First-principles data

MACE-MPA-0 (machine-learned potential) gives In6GaAs2Sb5 [R3m] (remark: without LO-TO splitting) a top zone-centre optical mode of 209 1/cm.
MACE-MPA-0 (machine-learned potential) predicts that TiCaP2O8 [C2/m] (remark: without LO-TO splitting) has a top zone-centre optical mode of 1150 1/cm.
PET-OMat-S (machine-learned potential) predicts that Cd12YGd3 [P-6m2] (remark: without LO-TO splitting) has a top zone-centre optical mode of 146 1/cm.
PBEsol predicts that ZnSiO3 (zinc metasilicate) [R32] (remark: without LO-TO splitting) has a top zone-centre optical mode of 795 1/cm.
SevenNet-0 (machine-learned potential) predicts that AlPd2Y3 [P4/mmm] (remark: without LO-TO splitting) has a top zone-centre optical mode of 199 1/cm.
HSEsol gives Ga2Pt2ScSr [P-3m1] (remark: without LO-TO splitting) a top zone-centre optical mode of 246 1/cm.
MACE-MPA-0 (machine-learned potential) predicts that PtMoW2 [R-3m] (remark: without LO-TO splitting) has a top zone-centre optical mode of 134 1/cm.
PET-MAD-S 1.6 (machine-learned potential) gives Ta2SrP2O11 [Cm] (remark: without LO-TO splitting) a top zone-centre optical mode of 1158 1/cm.
SevenNet-l3i5 (machine-learned potential) predicts that Sn3CuAu2 [R-3c] (remark: without LO-TO splitting) has a top zone-centre optical mode of 167 1/cm.
PET-OMAD-S (machine-learned potential) gives AlIn5P4Sb2 [Pm] (remark: without LO-TO splitting) a top zone-centre optical mode of 407 1/cm.
PBEsol predicts that TiTaRh5Pt [Pmm2] (remark: without LO-TO splitting) has a top zone-centre optical mode of 245 1/cm.
PBEsol predicts that FePt12In3 [P4/mmm] (remark: without LO-TO splitting) has a top zone-centre optical mode of 205 1/cm.
HSE06 predicts that Ir3Al3Ti2 [R-3m] (remark: without LO-TO splitting) has a top zone-centre optical mode of 385 1/cm.
r2SCAN gives Sn3Au8 [C2/m] (remark: without LO-TO splitting) a top zone-centre optical mode of 156 1/cm.
optB88-vdW predicts that SrHOBr [P6_3mc] (remark: without LO-TO splitting) has a top zone-centre optical mode of 3499 1/cm.
MACE-MPA-0 (machine-learned potential) predicts that Na4RbCsAs2 [Pmm2] (remark: without LO-TO splitting) has a top zone-centre optical mode of 200 1/cm.